Calculated properties

| formula | system | theory | remark | excess thermal resistivity at room temperature [m K/kW] |
|---|---|---|---|---|
| β-Si3N4 | O on the N site (O_N), isotropic average, 1 × 10²⁰ cm⁻³ defects of charge +1 at the N(2c) site on the C_3 axis, excluding scattering by free carriers | PBEsol (partly with r²SCAN force constants) + T-matrix and Boltzmann transport | the same calculation in r2SCAN missed its lab check on dopants that give free carriers; the defect's scattering is probably a little low; this method makes the pure crystal's conductivity far too high | 0.54 |